First-principles data

At the HSE06 level, PdBaO3 in P6_3mc (remark: doubtful: it includes the strain energy of another functional's geometry) shows a heat of formation of -1.49 eV atom⁻¹.
At the LDA level, Al2AgBaSi in Imm2 (remark: doubtful: it includes the strain energy of another functional's geometry) shows a heat of formation of -0.33 eV atom⁻¹.
At the rVV10 level, SnSi5P6 in Cm shows a heat of formation of -0.09 eV atom⁻¹.
According to r²SCAN, In5P4As in I-4m2 has a heat of formation of -0.38 eV atom⁻¹.
According to HSE06, Mg3HgO4 in P4/mmm (remark: doubtful: it includes the strain energy of another functional's geometry) has a heat of formation of -1.99 eV atom⁻¹.
At the MS1 level, NbZr4ScSi4 in P4/m shows a heat of formation of -0.79 eV atom⁻¹.
According to SOGGA, SrMg2P2 in P-3m1 has a heat of formation of -0.91 eV atom⁻¹.
According to PBEsol, Li2BaSrP2 in P-3m1 has a heat of formation of -0.98 eV atom⁻¹.
At the r²SCAN level, SnCs2Cl4Br2 in I4/mmm shows a heat of formation of -1.72 eV atom⁻¹.
At the optB88-vdW level, Y4Hf3ZrBi4 in C2/m (remark: doubtful: it includes the strain energy of another functional's geometry) shows a heat of formation of -0.47 eV atom⁻¹.
At the HSE06 level, Cu2Ca in Imma shows a heat of formation of -0.10 eV atom⁻¹.
According to r²SCAN, CsPN2 in Fd-3m has a heat of formation of -0.51 eV atom⁻¹.